Within PBEsol ΔSCF on r2SCAN+rVV10 geometries, a surface Hf atom (bonded to 6 O, and to O of the adsorbate; 1.1 Å below the adsorbate-free surface's top heavy atom) beside intact adsorbed acetylacetone (enol) on clean monoclinic HfO2(001) surface (0.95 nm⁻² coverage) (remark: its lab check passed, but had no case like this; the surface is metastable, as it has a lower form; at best metastable, as a reacted form is lower; a bond of the surface opens; less sure for a transition metal in a compound) is found to have a Hf 4f7/2 core-level shift with respect to the substrate line of 0.14 eV.